Calculated properties

KO3 [I4/mcm]
functional: r²SCAN+rVV10
bulk modulus K: 25 GPa

lutetium gold germanide (LuAuGe) [F-43m, No. 216], spin-unpolarized
functional: r²SCAN
elastic shear modulus: 40 GPa
Young's modulus: 105 GPa

Li3Pt2Au7 [P4/mmm]
functional: r²SCAN
elastic shear modulus: 45 GPa
Young's modulus: 120 GPa

calcium titanium technetium oxide (Ca2TiTcO6) [P2_1/c, No. 14]
functional: HSE06
calculated Eg: 2.05 eV